First-principles data

[PBEsol] In8Ga2PNAs8 (space group #5): mean interatomic distance between phosphorus and its 4 nearest neighbouring atoms = 2.565 angstrom, mean interatomic distance between nitrogen and its 4 nearest neighbouring atoms = 2.161 angstrom
[PBEsol] Ag6AsPO8 (space group #195) (remark: doubtful): mean interatomic distance between phosphorus and its 4 nearest neighbouring atoms = 1.560 angstrom, mean interatomic distance between arsenic and its 4 nearest neighbouring atoms = 1.713 angstrom
[PBEsol] B2NP (space group #8): mean interatomic distance between phosphorus and its 4 nearest neighbouring atoms = 1.899 angstrom
[PBEsol] In3GaAsP3 (space group Pm): mean interatomic distance between phosphorus and its 4 nearest neighbouring atoms = 2.510 angstrom, mean interatomic distance between arsenic and its 4 nearest neighbouring atoms = 2.561 angstrom